DFT results

We ran optB88-vdW//r2SCAN+rVV10 on the reaction [C2H5S]* + HfCl4 → Cl* + [C2H5S]HfCl3 at a full inhibitor layer of diethyl disulfide (bound by Et2S2 → 2 C2H5S*; 2.5 per nm²) on clean (0001) surface of ruthenium (cell footprint 1.57 nm²) (remark: not checked against measurements) and found that its reaction energy to the fully separated products, referenced to the separated reactants is 1.13 eV.
We ran rev-vdW-DF2 on r2SCAN+rVV10 geometries on one Sn atom on a free-standing octahedral (1T) ZrS2 monolayer missing one S atom from the upper face and a nearest S atom from the lower face (remark: the same calculation in r2SCAN+rVV10 missed its lab check; may not be converged; the empty opening is metastable) and found that its relative energy of the permeation transition state (reference: isolated atom) is -2.22 eV and its transition-state energy for passing through the sheet, relative to an adatom on the pristine sheet is 0.45 eV.
We ran r2SCAN on Rh2CaGe2 (I4/mmm) (remark: not checked against measurements) and found that its closed hole pockets, proportion of FS area is 53 % and its fraction of the Fermi surface area on open sheets is 47 %.
We ran HSE06 on a single Al atom adsorbed on a suspended 2H-WS2 monolayer and found that its favoured charge state q for EF in the middle of the gap is 1 e, its upper end of the range of stable charges is 1 e and its minimum stable defect charge q_min is 0.00 e.
When h-BN-like layered hexagonal AlN (layers held flat) (epitaxially strained to the (0001) plane of the wurtzite phase at -2% biaxial strain) is calculated with r2SCAN+rVV10 (remark: not checked against measurements), the total energy relative to the wurtzite-structure film is 609.6 meV per formula unit.
We ran DD-PBE0 on H interstitial in amorphous InGaZnO4 (cooling rate 3 K/ps) (remark: a learned potential made the glass; not checked against measurements; some of its traps are shallow in r2SCAN, and may ionise in a larger cell) and found that its standard deviation over samples of the +1/-1 transition level, between each charge's most stable site is 0.11 eV.
When the reaction MoCl5 → MoCl4* + Cl* at a full inhibitor layer of benzotriazole (bound by benzotriazole → C6H5N3*; 2.0 per nm²), less one molecule per cell, on clean (110) surface of molybdenum (supercell area 1.54 nm², p_gas = 10 Pa) is calculated with transition-state theory on rev-vdW-DF2//r2SCAN+rVV10 (remark: not checked against measurements; an upper limit; with estimated vibrations), the log10 of the reactive sticking coefficient at 400 °C is 0.0.
We ran HSE06 on r2SCAN geometries on an In atom (neighbours O at 2.08, 2.12, 2.12, 2.18 and 2.23 Å; nearest metal Ga at 2.92 Å; 4.0 Å from the defect) at an O vacancy (charge +1; the missing O was bonded to 1 In, 1 Ga and 1 Zn; nearest metals In at 1.9 Å, Zn at 2.0 Å, Ga at 2.6 Å, Ga at 3.7 Å and Ga at 3.9 Å) in amorphous In-Ga-Zn oxide (In:Ga:Zn = 1:2:1) (remark: not checked against measurements; a learned potential made the glass; this method's Ga and In couplings were 30 to 70% too small in two measured radicals; the isotropic part lacks core polarization; this form is never the stable one in HSE06) and found that its ¹¹⁵In Fermi contact hyperfine coupling is 16.9 MHz, its ¹¹⁵In hyperfine coupling tensor principal component (smallest in magnitude) is 16.2 MHz, its intermediate-magnitude principal value of the ¹¹⁵In hyperfine tensor is 16.4 MHz and its principal value of A(¹¹⁵In) with the largest magnitude is 18.0 MHz.
When AlH2F* dissociation to AlH2* + F* at the (110) surface of tungsten is calculated with r2SCAN+rVV10//rev-vdW-DF2 (remark: this method puts whole depositions too far uphill), the reaction energy with each species adsorbed separately is 1.05 eV.
When an adlayer of SiH3 on Si/Ti-terminated Ti5Si3(0001) (1.44 nm² cell) is calculated with optB88-vdW//rev-vdW-DF2 (remark: not checked against measurements; its magnetic state may differ from rev-vdW-DF2's; the program warned about an electronic state), the adsorbate formation energy averaged over the layer, 2.8 nm⁻², with chemical potentials set by SiH4(g) and H2(g) is -1.64 eV, the adsorbate formation energy averaged over the layer, 3.5 nm⁻², with chemical potentials set by SiH4(g) and H2(g) is -1.40 eV and the adsorbate formation energy averaged over the layer, 6.3 nm⁻², with chemical potentials set by SiH4(g) and H2(g) is -0.90 eV.
We ran r2SCAN on r2SCAN+rVV10 geometries on a C atom (bonded to 2 H, C and Al, and to Cu of the surface) of intact adsorbed AlEt3 on pristine copper (111) substrate (surface coverage 1.14 nm⁻²) and found that its ground-state Bader charge of C is -0.54 e, its final-state partial charge on C from Bader analysis, including the charge of the core hole is -1.25 e and its adsorbate Bader electron gain in the core-hole state (overstates charge transfer) is 0.63.
When the gas-phase reaction Pb(OiPr)4 → PbH(OiPr)3 + Me2CO is calculated with PBE0-D3(BJ) (remark: not checked against measurements), the one-step activation enthalpy at 298 K is 168.7 kJ mol⁻¹ and the entropy of activation at 298 K and 1 bar (one step) is 21 J/(mol K).
We ran ωB97M-V/C-PCM//B3LYP-D4 with no outer waters and a literature proton hydration energy on the dissociation of aqueous [Fe(C4H5O6)(H2O)4]²⁺ into [Fe(C4H4O6)(H2O)4]⁺ and H⁺ (ligand, in any protonation state: L-tartrate) (remark: the same calculation in ωB97M-V/SMD missed its lab check) and found that its pK_a at 25 °C is -13.7.
When the initial uptake of RuO4 after the inhibitor pyridine (100 Pa; a full layer wherever it stays) on TiN(100) (bare) vs. a-Si3N4 (NH2: 4.3 nm⁻², NH: 4.3 nm⁻²) (precursor partial pressure 10 Pa) is calculated with transition-state theory on optB88-vdW//r2SCAN+rVV10 (no better than guessing on published processes) (remark: r2SCAN+rVV10 missed its lab check on sticking probabilities; first steps on ideal surfaces, not a film's selectivity; one patch of a glass that a learned potential made; the slab has a lower form; this approach missed its lab check on selectivity; uptake on TiN(100) may be too high), the log10 of the uptake rate on TiN(100) over that on Si3N4 at 150 °C is 7.9 and the log10 of the uptake rate on TiN(100) over that on Si3N4 at 250 °C is 7.3.
When gaseous Hf(OMe)4(AsH3) (name: (arsine)tetramethoxohafnium) is calculated with binary-encounter-Bethe (BEB) theory on Hartree-Fock orbitals with an ωB97M-V threshold (remark: not checked against measurements; Hartree-Fock's electronic state may differ from DFT's), the total electron-impact ionization cross section at 10 eV is 0.107 Å², the total electron-impact ionization cross section at 12 eV is 0.604 Å², the total electron-impact ionization cross section at 15 eV is 2.84 Å², the total electron-impact ionization cross section at 20 eV is 8.06 Å², the total electron-impact ionization cross section at 30 eV is 16.3 Å² and the total electron-impact ionization cross section at 50 eV is 23.6 Å².
We ran PBE0-D3(BJ) on the gas-phase reaction Pb(OEt)2 → PbH(OEt) + MeCHO and found that its magnitude of the imaginary vibrational frequency at the first-order saddle point is 302 cm⁻¹, its C-H distance of the breaking bond at the TS is 1.945 Å, its Pb-O distance of the breaking bond at the TS is 2.444 Å and its d(Pb-H) of the forming bond in the transition state is 1.935 Å.
We ran optB88-vdW//rev-vdW-DF2 on the deposition of TiSi2(s) from Ti(C6H6)2(g) and 2 SiH3N(CH3)2(g), releasing 2 C6H6(g), 2 CH3NCH2(g) and 4 H2(g) (remark: this method missed its lab check, putting depositions too far uphill) and found that its electronic energy change of the reaction, ΔE is 1.29 eV, its ΔG_rxn (200 °C, each gas at 1 bar) is -2.08 eV, its ΔG_rxn (300 °C, each gas at 1 bar) is -2.69 eV and its ΔG_rxn (400 °C, each gas at 1 bar) is -3.30 eV.
When an N dangling bond (backed by two Si) with added H near the interface of SiO2 on Si3N4 (d_int = 6.6 Å (in a-Si3N4, from interface #2)) is calculated with r2SCAN (remark: one site in one model; one charge is only metastable; the glass itself may hold the carrier; a lower structure may be missing; the same calculation in HSE06 missed its lab check), the (+1/0) charge transition level above the VBM of amorphous Si3N4 is -0.30 eV.
We ran rev-vdW-DF2 on the reaction CH3CH(CH3)NCHCHNC(CH2)CH3* → CH3CH(CH3)NCHCHNC(CH)CH3* + H* on Al/Ni-terminated NiAl(110) (remark: not checked against measurements) and found that its reaction energy with each species adsorbed separately is 0.02 eV.
We ran r2SCAN on the Na-B pair (Na_Mg–B_Mg) in magnesium monoxide (MgO) (charge 0, Cs symmetry, local vibrational mode: the 4th highest of 4) (remark: its lab check passed, but had no case like this) and found that its harmonic vibrational wavenumber is 759 cm⁻¹ and its harmonic local-mode frequency with boron-10 substituted for the defect's boron-11 atom is 781 cm⁻¹.
When an As DB [one Al, one Ga, one In back-bonded] near the Al2O3/As-terminated In0.5Ga0.5As(001) interface (1.0 Å into the In0.5Ga0.5As from interface 2, the lower As-terminated (001) face of In0.5Ga0.5As against Al2O3, total charge 0, reaction: As• + H2 → As-H + H) is calculated with r2SCAN + transition-state theory with a kT/h prefactor (remark: one path at one site in one model; the released atom ends up bonded, not free; not checked against measurements), the log10 of the forward rate constant (s⁻¹) from the ZPE-corrected barrier at 125 °C is 4.2 and the log10 of the forward rate constant (s⁻¹) from the ZPE-corrected barrier at 400 °C is 8.0.
We ran PBEsol on iridium (Ir) (Fm-3m) (under a sustained equitriaxial tensile stress of 2 GPa) and found that its unit-cell edge length a is 3.836 Å.
When surface decomposition of SiBrCl* to SiCl* + Br* on the Si termination of NbSi2(10-12) is calculated with harmonic transition-state theory on r2SCAN+rVV10//rev-vdW-DF2 (remark: the same calculation in rev-vdW-DF2 missed its lab check on barriers; the saddle has no imaginary mode on a rigid slab; the surface itself rearranges), the log10(kf/s⁻¹) at 200 °C is 12.2, the log10(kf/s⁻¹) at 300 °C is 12.2, the log10(kf/s⁻¹) at 400 °C is 12.2 and the log10 of the reverse reaction rate per site in s⁻¹ at unit coverages and 300 °C is 3.2.
We ran ωB97M-V/SMD//B3LYP-D4 on the first transition state in the aqueous cleavage of the Si-O bond of Si(NH2)3-OSiH3 (a cluster model of silicon oxynitride) by HF with H3O⁺ (3 further explicit waters, etchant at 1 mol/L, its parts already together, associative path; at this point: Si-F forms and 2 H transfers) and found that its Si-O Wiberg bond order (bond to the leaving group) is 0.72, its IAO charge on the central Si atom is 1.80 e, its partial charge on the leaving oxygen from intrinsic atomic orbital analysis is -1.01 e and its Wiberg bond index of the forming Si–F bond is 0.15.
We ran scalar-relativistic ωB97M-V on the Sr–Pd pair (neutral atoms, isolated) (lowest-energy electronic solution found, vs. two non-interacting atoms) (remark: not checked against measurements) and found that its potential energy of interaction with the atoms 2.2 Å apart is -0.999 eV.
When a free-standing (100) slab of polar orthorhombic (Pca21) HfO2 with 6 cation layers (c as the polar axis, adsorbate-free 1×2 supercell of area 51 Å² containing 2 Gd_Hf and 1 V_O, dopants in the second cation layer from the surface) is calculated with PBEsol on r2SCAN+rVV10 geometries (remark: not checked against measurements), the dissolution energy of bixbyite Gd2O3 with displaced host cations forming monoclinic HfO2 is 0.463 eV per Gd and the ΔE_vac(doped) − ΔE_vac(undoped) with ΔE_vac taken as dopant-side face minus far face is -0.51 eV.
When a Ga atom (bonded to 4 O; 3.82 Å from the defect) at an O vacancy (charge 0; the missing O was bonded to 2 In and 2 Zn; nearest metals In at 1.8 Å, In at 2.2 Å, Zn at 2.4 Å, Zn at 3.0 Å and Zn at 3.4 Å) in non-crystalline In–Ga–Zn oxide with [In]:[Ga]:[Zn] = 1:1:4 is calculated with HSE06 on r2SCAN geometries (remark: such values missed their lab check; a learned potential made the glass; it may ionize in a larger cell), the ⁷¹Ga quadrupolar coupling constant C_Q is -10.9 MHz.
We ran r2SCAN on an added nitrogen atom in amorphous Ti42Si8N50 (in one cell, at the most stable site, with nearby atoms Si 1.84, Ti 2.00, Ti 2.03, Ti 2.12, Ti 2.20 Å away, without zero-point energy) (remark: not checked against measurements; a learned potential made the glass) and found that its energy of solution per solute atom at the most favorable site with respect to gas-phase N2 is -2.46 eV.
When an N atom (in C6H18N3Sn; bonded to 2 C and Sn, and to Si of the surface; one of 2 alike) of reacted Sn(NMe2)4 (split into C6H18N3Sn (on Si) and C2H6N (on Si)) on unpassivated silicon (100) in the p(2×2) tilted-dimer structure (surface coverage 0.85 nm⁻²) is calculated with PBEsol ΔSCF on r2SCAN+rVV10 geometries (remark: not checked against measurements; other products may be lower), the N 1s binding energy shift with respect to N bound to 2 C and one Sn in gas-phase TDMASn is 0.83 eV.
When an In atom (bonded to 5 O; 2.50 Å from the defect) at interstitial H (charge -1; as H on metal; nearest metals Zn at 1.7 Å, Zn at 1.7 Å, In at 2.5 Å, Ga at 3.0 Å and Zn at 3.2 Å) in non-crystalline In–Ga–Zn oxide with [In]:[Ga]:[Zn] = 2:1:1 is calculated with r2SCAN (remark: not checked against measurements; a learned potential made the glass; usually not the lowest form at this charge; without the cell's charged background, about 0.2 eV higher per unit of positive charge; with the core hole its sign may differ), the initial-state In 1s core-level shift (CLS) from the mean In binding energy in the defect-free film is -0.37 eV and the initial-state chemical shift of the In 1s XPS binding energy from the same atom's defect-free value is -0.14 eV.
When the gas-phase silylation MoHCp(CO)3 + SiH4 → Mo(SiH3)Cp(CO)3 + H2 is calculated with transition-state theory with Eckart tunneling on PW6B95-D3(BJ)//ωB97X-D3(BJ) (remark: not checked against measurements; part of the path wasn't followed, so the barrier may be higher), the log10 of the high-pressure-limit rate constant (cm³ molecule⁻¹ s⁻¹) at 100 °C is -38.7, the log10 of the high-pressure-limit rate constant (cm³ molecule⁻¹ s⁻¹) at 200 °C is -33.2, the log10 of the high-pressure-limit rate constant (cm³ molecule⁻¹ s⁻¹) at 300 °C is -29.6 and the log10 of the high-pressure-limit rate constant (cm³ molecule⁻¹ s⁻¹) at 400 °C is -27.0.
When the gas-phase reaction HN(CH3)2 + Si(NH2)4 → NH3 + Si(NH2)3(N(CH3)2) (second reactant: a molecular model of an amino group; surface modeled: silicon nitride) is calculated with transition-state theory with Eckart tunneling on PBE0-D3(BJ)//ωB97X-D3(BJ) (remark: not checked against measurements; part of the path wasn't followed, so the barrier may be higher), the log10 of the high-pressure-limit rate constant (cm³ molecule⁻¹ s⁻¹) at 100 °C is -27.9, the log10 of the high-pressure-limit rate constant (cm³ molecule⁻¹ s⁻¹) at 200 °C is -25.3, the log10 of the high-pressure-limit rate constant (cm³ molecule⁻¹ s⁻¹) at 300 °C is -23.5 and the log10 of the high-pressure-limit rate constant (cm³ molecule⁻¹ s⁻¹) at 400 °C is -22.2.